DFT results

| compound | symmetry | case | method | result | expt. |
|---|---|---|---|---|---|
| Hf3MoN2 | Amm2 | +1.2% uniaxial strain along [001] | PBE | lattice constant a 3.211 Å; lattice constant b 7.511 Å; lattice constant c 7.330 Å; density 12.39 g/cm³; mean distance to the nearest neighbour 2.163 Å; shortest distance from Hf to its first shell of neighbours 2.190 Å | - |
| CuNiGaF6 | P321 | - | r2SCAN | largest spin moment on one atom 1.700 μB | - |
| PdNi3In2 | P-6m2 | -1.5% biaxial strain in the (0001) plane | PBEsol | lattice constant a 4.969 Å; lattice constant c 4.349 Å; density 9.147 g/cm³; mean distance to the nearest neighbour 2.512 Å; shortest distance from In to its first shell of neighbours 2.484 Å; longest distance from In to its first shell of neighbours 2.869 Å | - |
| MgGaCH | P4/mmm | - | SevenNet-l3i5 (machine-learned potential) | formation energy 0.41 eV/atom | - |
| ordered Hf₀.₅Zr₀.₅S₂ | - | 2D sheet, isotropic in-plane strain of -2% | LDA | electron affinity 5.59 eV | - |
| WReTe₄ | P-6m2, No. 187 | - | PBE | magnetic moment 0.14 μB/atom | - |
| Hf₂N₂O | Cc, No. 9 | - | HSE06 | calculated smallest direct gap 3.556 eV | - |
| ordered Si₀.₁₂₅Ge₀.₈₇₅ | P3m1, No. 156 | - | HSE06 | calculated smallest direct gap 0.387 eV | - |
| demicheleite-(I) (BiSI) | - | uniaxially strained by +3% along [010], zero transverse strain | PET-OMAD-S+D3(BJ) (machine-learned potential) | energy relative to the unstrained cell 4.638 meV/atom; uniaxial stress, positive in tension 1.751 GPa | - |
| VNbO4 | P-4m2 | - | PBE | density of states within about 0.2 eV of the Fermi level 0.237 states/eV per atom; spin polarisation near the Fermi level 82.31 % | - |
| L12 Ni₃Fe | Pm-3m, No. 221 | - | r²SCAN+rVV10 | density of states within about 0.2 eV of the Fermi level 0.575 states/eV per atom; mean Fermi velocity 3.896 10⁵ m/s; spin polarisation near the Fermi level -57.74 %; largest spin moment on one atom 3.105 μB | ordered moment 2.97 μB (Cu3Au type, for Fe, ordered, neutron diffraction) |
| Ta₃Fe₃S₈ | R-3m, No. 166 | - | MACE-MPA-0 (machine-learned potential) | elastic constant C44 9.45 GPa | - |
| NbTa₂O₆ | P-3m1, No. 164 | - | PBE | density 9.788 g/cm³; mean distance to the nearest neighbour 2.101 Å; lattice constant a 3.626 Å; lattice constant c 8.205 Å; mean distance from the Ta site to its 8 nearest neighbours 2.159 Å | - |
| RhCo | P-6m2, No. 187 | - | PBE | lattice constant a 2.660 Å; lattice constant c 4.199 Å; density 10.45 g/cm³; mean distance to the nearest neighbour 2.601 Å; shortest distance from Rh to its first shell of neighbours 2.601 Å; longest distance from Rh to its first shell of neighbours 2.660 Å | - |
| MgZn₂Se₃ | P3m1, No. 156 | - | PBEsol | lowest optical phonon at the zone centre (negative if imaginary) 45.96 cm⁻¹; mean electronic relative permittivity 6.456; long-wavelength refractive index (mean over directions) 2.541 | - |
| alpha-Hf | - | under uniaxial strain of -1% in the [11-20] direction | PET-OMAD-S (machine-learned potential) | energy relative to the unstrained cell 0.839 meV/atom; uniaxial stress, positive in tension -1.235 GPa | - |